DFT results

HSE06 (partly with r²SCAN force constants) + T-matrix and Boltzmann transport run on c-boron monoarsenide, Cl_i center, charge +1, defect conc. 1E20 cm-3, w/o free-carrier scattering (remark: the same calculation in r2SCAN missed its lab check on dopants that give free carriers; from a small supercell, whose images affect the defect strongly; rough, as an atom is too loosely held to be harmonic) finished: average phonon-defect scattering rate at 1.5 THz = 1.1 ns⁻¹, average phonon-defect scattering rate at 2 THz = 110 ns⁻¹, average phonon-defect scattering rate at 3 THz = 6.0 ns⁻¹, average phonon-defect scattering rate at 4 THz = 53 ns⁻¹, average phonon-defect scattering rate at 6 THz = 64 ns⁻¹, average phonon-defect scattering rate at 8 THz = 65 ns⁻¹
PBEsol (partly with r²SCAN force constants) + T-matrix and Boltzmann transport run on 4H-SiC [P63mc], Re on Si's site, 4H polytype, hexagonal (h) Si site, charge +1, 2 unpaired electrons, no free-carrier scattering, 1e20 defects/cm³ (remark: the same calculation in r2SCAN missed its lab check on dopants that give free carriers; the defect's scattering is probably a little low; leaves out scattering by the defect's spin or reorientation; from a small supercell, whose images affect the defect strongly) finished: average phonon-defect scattering rate at 2 THz = 5.8 ns⁻¹, average phonon-defect scattering rate at 3 THz = 180 ns⁻¹, average phonon-defect scattering rate at 4 THz = 450 ns⁻¹, average phonon-defect scattering rate at 6 THz = 77 ns⁻¹, average phonon-defect scattering rate at 8 THz = 74 ns⁻¹, average phonon-defect scattering rate at 12 THz = 86 ns⁻¹